Calculated properties

[r2SCAN+D3(BJ)] VTi₂Se₆ (R3̄, #148): density of states within about 0.2 eV of the Fermi level = 0.417 states/eV per atom, spin polarisation near the Fermi level = 69.98 %, largest spin moment on one atom = 1.406 μB